First-principles data

PBEsol predicts that a (112̄0)-oriented surface of Be₂Co₄GaGe (R3̄m) (3.8 Å thick film) has a surface formation energy of 2.41 J m⁻².
WC predicts that the (11-20) surface of rhombohedral Sb (R-3m) (10.9 Å film) (remark: doubtful: it includes the strain energy of another functional's geometry) has a surface formation energy of 0.47 J m⁻².
PBEsol gives a (110)-oriented surface of ordered Sn₀.₅Si₀.₅O₂ (I4₁/amd) (11.6 Å thick film) (remark: doubtful: it includes the strain energy of another functional's geometry) a surface formation energy of 1.18 J m⁻².
PET-MAD-S 1.6 (machine-learned potential) gives a (112̄0)-oriented surface of ordered HgSe₀.₅Te₀.₅ (P3m1) (9.1 Å thick film) a surface formation energy of 0.15 J m⁻².
PBE+D4 gives a (110)-oriented surface of SrCaSbI (P4/mmm) (16.5 Å thick film) a surface formation energy of 0.37 J m⁻².
WC predicts that the (001) surface of rock-salt AgCl (Fm-3m) (16.3 Å film) (remark: doubtful: it includes the strain energy of another functional's geometry) has a surface formation energy of 0.22 J m⁻².
LDA predicts that a (112̄0)-oriented surface of ordered SnSe₀.₅Te₀.₅ (R3̄m) (6.6 Å thick film) (remark: doubtful: it includes the strain energy of another functional's geometry) has a surface formation energy of 0.59 J m⁻².
PBEsol predicts that a (001)-oriented surface of CoNi₂Si₆ (Immm) (11.3 Å thick film) has a surface formation energy of 1.57 J m⁻².
EAM (force field) gives a (110)-oriented surface of ordered W₀.₂Mo₀.₈ (I4/m) (14.8 Å thick film) a surface formation energy of 2.47 J m⁻².
PET-OMat-S (machine-learned potential) predicts that a (110)-oriented surface of B2 nickel monoaluminide (16.2 Å thick film) has a surface formation energy of 1.57 J m⁻².
PET-MAD-S 1.6 (machine-learned potential) gives a (112̄0)-oriented surface of Ru₂N (R3̄m) (6.9 Å thick film) a surface formation energy of 1.58 J m⁻².
r2SCAN gives a (100)-oriented surface of cassiterite (tin dioxide) (11.9 Å thick film) (remark: doubtful: it includes the strain energy of another functional's geometry) a surface formation energy of 1.52 J m⁻².
PBE predicts that a (010)-oriented surface of ordered Zr₀.₅Ti₀.₅Si₂ (P2₁/m) (7.3 Å thick film) has a surface formation energy of 1.54 J m⁻².
LDA gives a (112̄0)-oriented surface of MnZnS₂ (P3m1) (7.7 Å thick film) (remark: not the ground state; doubtful: it includes the strain energy of another functional's geometry) a surface formation energy of 0.61 J m⁻².
r2SCAN gives a (110)-oriented surface of zinc blende aluminum nitride (13.8 Å thick film) (remark: doubtful: it includes the strain energy of another functional's geometry) a surface formation energy of 2.56 J m⁻².
PET-MAD-S 1.6+D3(BJ) (machine-learned potential) gives the (010) surface of AgInS2 (Pna21) (12.3 Å film) a surface formation energy of 0.53 J m⁻².